Calculated properties

r2SCAN+U gives NaCrGe2O6 (C2/c) a total magnetic moment per atom of 0.30 Bohr magnetons per atom. DFT-r2SCAN predicts that Zn<sub>2</sub>NCl (#33) (remark: has imaginary modes) has a maximum phonon frequency of 765 cm-1 and a maximum ω<sub>LO</sub>(Γ) of 765 cm-1.